DFT results

Compound; Case; Theory; Remark; Result
a-InGaO (In:Ga = 3:1); "O atom (bonded to 1 In and 2 Ga; 3.43 Å from the defect) at interstitial H (charge +1; as a hydroxyl; nearest metals In at 2.4 Å, Ga at 2.7 Å, In at 2.7 Å, In at 2.8 Å and In at 2.9 Å)"; r2SCAN; "such values missed their lab check; a learned potential made the glass"; "¹⁷O quadrupolar coupling constant C_Q 3.22 MHz; asymmetry parameter of the nuclear quadrupole interaction 0.77"
amorphous form of InGaZnO4; O atom (bonded to 3 Ga at 1.84 to 1.96 Å), melt-quench model no. 7, without defects; HSE06 on r²SCAN geometries; "such values missed their lab check; a learned potential made the glass"; ¹⁷O quadrupolar coupling constant C_Q 5.02 MHz
a-InGaO (In:Ga = 2:1); O atom (bonded to 3 In and 1 Ga at 2.06 to 2.13 Å), melt-quench model no. 2, without defects; r²SCAN with semicore states; "such values missed their lab check; a learned potential made the glass"; ¹⁷O quadrupolar coupling constant C_Q 1.25 MHz
amorphous In-Ga-Zn oxide (In:Ga:Zn = 1:1:4); "O atom (bonded to 4 Zn; 2.76 Å from the defect) at an O vacancy holding two H (charge 0; as two H on metals; the missing O was bonded to 2 Ga and 1 Zn; nearest metals Zn at 1.9 Å, Ga at 1.9 Å, Ga at 2.1 Å, Ga at 3.0 Å and Ga at 3.1 Å)"; HSE06 on r²SCAN geometries; "such values missed their lab check; a learned potential made the glass; includes a lasting rearrangement of the glass"; ¹⁷O quadrupolar coupling constant C_Q -2.02 MHz
amorphous In-Ga-Zn-O (In:Ga:Zn = 5:1:3); "O atom (bonded to 3 In; 2.00 Å from the defect) at interstitial H (charge +1; as a hydroxyl; nearest metals In at 2.6 Å, Zn at 2.6 Å, In at 2.6 Å, In at 2.6 Å and In at 2.7 Å)"; r2SCAN; "such values missed their lab check; a learned potential made the glass"; "¹⁷O quadrupolar coupling constant C_Q 3.69 MHz; asymmetry parameter of the nuclear quadrupole interaction 0.89"
amorphous In-Ga-Zn-O (In:Ga:Zn = 3:1:2); "O atom (bonded to 1 In, 1 Ga and 2 Zn; 3.06 Å from the defect) at interstitial H (charge +1; as a hydroxyl; nearest metals Zn at 2.2 Å, Ga at 2.5 Å, Ga at 2.8 Å, Zn at 2.8 Å and In at 3.0 Å)"; r2SCAN; "such values missed their lab check; a learned potential made the glass"; "¹⁷O quadrupolar coupling constant C_Q 2.52 MHz; asymmetry parameter of the nuclear quadrupole interaction 0.57"
amorphous In-Ga-Zn-O (In:Ga:Zn = 2:2:1); O atom (bonded to 2 In, 1 Ga and 1 Zn at 2.04 to 2.15 Å), melt-quench model no. 1, without defects; r²SCAN with semicore states; "such values missed their lab check; a learned potential made the glass; the sign means little, as η is near 1"; ¹⁷O quadrupolar coupling constant C_Q 3.19 MHz
amorphous In-Ga-Zn-O (In:Ga:Zn = 1:3:2); "O atom (bonded to 2 Ga and 1 Zn; 2.72 Å from the defect) at an O vacancy holding two H (charge +2; as one H on metal and a hydroxyl; the missing O was bonded to 2 Ga and 1 Zn; nearest metals Ga at 1.7 Å, Zn at 1.9 Å, Ga at 2.5 Å, Ga at 3.1 Å and In at 3.5 Å)"; HSE06 on r²SCAN geometries; "such values missed their lab check; a learned potential made the glass"; ¹⁷O quadrupolar coupling constant C_Q 5.91 MHz
amorphous In-Ga-Zn-O (In:Ga:Zn = 2:1:1); "O atom (bonded to 2 In and 1 Ga; 2.68 Å from the defect) at an O vacancy (charge 0; the missing O was bonded to 1 In, 1 Ga and 2 Zn; nearest metals In at 1.5 Å, Ga at 1.8 Å, Zn at 1.8 Å, Zn at 2.8 Å and Ga at 3.7 Å)"; r2SCAN; "such values missed their lab check; a learned potential made the glass"; "¹⁷O quadrupolar coupling constant C_Q 4.06 MHz; asymmetry parameter of the nuclear quadrupole interaction 0.67"
a-GaZnO (Ga:Zn = 5:1); "O atom (bonded to 3 Ga; 2.93 Å from the defect) at an O vacancy (charge +2; the missing O was bonded to 3 Ga; nearest metals Ga at 2.3 Å, Ga at 2.3 Å, Ga at 2.6 Å, Ga at 2.8 Å and Ga at 3.5 Å)"; HSE06 on r²SCAN geometries; "such values missed their lab check; a learned potential made the glass"; ¹⁷O quadrupolar coupling constant C_Q 6.58 MHz
a-InZnO (In:Zn = 1:3); "O atom (bonded to 2 In and 2 Zn; 3.09 Å from the defect) at interstitial H (charge -1; as H on metal; nearest metals Zn at 1.7 Å, Zn at 1.8 Å, In at 2.7 Å, Zn at 2.7 Å and Zn at 2.9 Å)"; r2SCAN; "such values missed their lab check; a learned potential made the glass; usually not the lowest form at this charge"; "¹⁷O quadrupolar coupling constant C_Q -1.25 MHz; asymmetry parameter of the nuclear quadrupole interaction 0.89"
amorphous In-Ga-Zn oxide (In:Ga:Zn = 1:2:1); "O atom (bonded to 2 Ga and 1 Zn; to 1 In, 2 Ga and 1 Zn without the defect; 1.89 Å from the defect) at an O vacancy (charge +2; the missing O was bonded to 2 Ga and 1 Zn; nearest metals Zn at 2.2 Å, Ga at 2.3 Å, Ga at 2.3 Å, Ga at 3.0 Å and Ga at 3.2 Å)"; HSE06 on r²SCAN geometries; "such values missed their lab check; a learned potential made the glass"; ¹⁷O quadrupolar coupling constant C_Q 4.36 MHz
amorphous In-Ga-Zn-O (In:Ga:Zn = 5:1:6); "O atom (bonded to 2 In and 2 Zn; 3.03 Å from the defect) at an O vacancy holding one H (charge -1; as H on metal; the missing O was bonded to 2 In and 2 Zn; nearest metals Zn at 1.8 Å, In at 2.0 Å, Zn at 2.3 Å, In at 2.7 Å and In at 3.7 Å)"; LAK on r²SCAN geometries; "such values missed their lab check; a learned potential made the glass; it may ionize in a larger cell; metals trap two of the electrons, and in HSE06 such forms are almost never as stable as charge +1"; ¹⁷O quadrupolar coupling constant C_Q -1.94 MHz
amorphous In-Ga-Zn-O (In:Ga:Zn = 4:1:1); O atom (bonded to 1 In, 1 Ga and 1 Zn at 1.79 to 2.06 Å), melt-quench model no. 1, without defects; LAK on r²SCAN geometries; "such values missed their lab check; a learned potential made the glass"; ¹⁷O quadrupolar coupling constant C_Q 3.62 MHz
amorphous In-Ga-Zn oxide (In:Ga:Zn = 4:2:3); O atom (bonded to 2 In and 2 Zn at 1.96 to 2.22 Å), defect-free, quenched sample 2; LAK on r²SCAN geometries; "such values missed their lab check; a learned potential made the glass"; ¹⁷O quadrupolar coupling constant C_Q -1.34 MHz
amorphous form of In2O3; "O atom (bonded to 4 In; 3.91 Å from the defect) at interstitial H (charge -1; as a hydroxyl; nearest metals In at 2.6 Å, In at 2.7 Å, In at 2.8 Å, In at 2.8 Å and In at 3.1 Å)"; r2SCAN; "such values missed their lab check; a learned potential made the glass; it may ionize in a larger cell; metals trap two of the electrons, and in HSE06 such forms are almost never as stable as charge +1; includes a lasting rearrangement of the glass"; "¹⁷O quadrupolar coupling constant C_Q -1.29 MHz; asymmetry parameter of the nuclear quadrupole interaction 0.08"